DFT results

| Crystal | Case | Method | Remark | Result |
|---|---|---|---|---|
| melt-quenched amorphous InGaZnO4 (quench rate 270 K/ps) | O atom (bonded to 2 In and 2 Zn; 3.61 Å from the defect) at interstitial H (charge -1; as a hydroxyl; nearest metals Ga at 2.5 Å, In at 2.7 Å, Zn at 3.0 Å, In at 3.4 Å and In at 3.5 Å) | LAK on r2SCAN geometries | such values missed their lab check; a learned potential made the glass; it may ionize in a larger cell; metals trap two of the electrons, and in HSE06 such forms are almost never as stable as charge +1 | ¹⁷O C_Q -1.05 MHz |
| amorphous phase of In-Ga-Zn-O with 1:1:2 cation stoichiometry | O atom (bonded to 2 In and 2 Zn at 1.99 to 2.31 Å), quenched sample no. 5, free of defects | r2SCAN with semicore states | such values missed their lab check; a learned potential made the glass | ¹⁷O C_Q 1.34 MHz |
| amorphous phase of In-Ga-Zn-O with 3:1:2 cation stoichiometry | O atom (bonded to 2 In and 2 Zn; 3.58 Å from the defect) at an O vacancy (charge +2; the missing O was bonded to 1 In, 1 Ga and 2 Zn; nearest metals Zn at 2.3 Å, In at 2.7 Å, Zn at 2.7 Å, Ga at 2.9 Å and Ga at 3.3 Å) | DFT-r2SCAN | such values missed their lab check; a learned potential made the glass | ¹⁷O C_Q -1.88 MHz; EFG asymmetry parameter η 0.07 |
| amorphous phase of In-Ga-Zn-O with 2:1:1 cation stoichiometry | O atom (bonded to 2 Ga and 1 Zn; 3.71 Å from the defect) at interstitial H (charge -1; as a hydroxyl; nearest metals Ga at 2.4 Å, Zn at 2.6 Å, Ga at 2.6 Å, Ga at 2.6 Å and In at 2.9 Å) | LAK on r2SCAN geometries | such values missed their lab check; a learned potential made the glass; the structure isn't a minimum in HSE06; metals trap two of the electrons, and in HSE06 such forms are almost never as stable as charge +1; includes a lasting rearrangement of the glass; the sign means little, as η is near 1 | ¹⁷O C_Q -3.36 MHz |
| amorphous phase of In-Ga-Zn-O with 1:3:2 cation stoichiometry | O atom (bonded to 2 Ga and 1 Zn; to 1 In and 2 Ga without the defect; 3.53 Å from the defect) at interstitial H (charge -1; as a hydroxyl; nearest metals Ga at 2.4 Å, Zn at 2.6 Å, In at 3.0 Å, Ga at 3.1 Å and Zn at 3.3 Å) | LAK on r2SCAN geometries | such values missed their lab check; a learned potential made the glass; metals trap two of the electrons, and in HSE06 such forms are almost never as stable as charge +1; includes a lasting rearrangement of the glass | ¹⁷O C_Q 5.22 MHz |
| amorphous phase of In-Ga-Zn-O with 10:1:1 cation stoichiometry | O atom (bonded to 4 In; 3.69 Å from the defect) at an O vacancy (charge +2; the missing O was bonded to 3 In; nearest metals In at 1.7 Å, In at 2.3 Å, In at 2.4 Å, In at 3.1 Å and In at 3.3 Å) | HSE06 on r2SCAN geometries | such values missed their lab check; a learned potential made the glass; includes a lasting rearrangement of the glass; the sign means little, as η is near 1 | ¹⁷O C_Q 2.22 MHz |
| amorphous In-Ga-Zn oxide (In:Ga:Zn = 1:2:1) | O atom (bonded to 2 Ga and 1 Zn; 2.84 Å from the defect) at an O vacancy holding two H (charge +2; as one H on metal and a hydroxyl; the missing O was bonded to 1 In, 2 Ga and 1 Zn; nearest metals Zn at 1.8 Å, In at 2.0 Å, Ga at 2.4 Å, Ga at 2.8 Å and Ga at 3.2 Å) | DFT-r2SCAN | such values missed their lab check; a learned potential made the glass; includes a lasting rearrangement of the glass | ¹⁷O C_Q 5.74 MHz; EFG asymmetry parameter η 0.25 |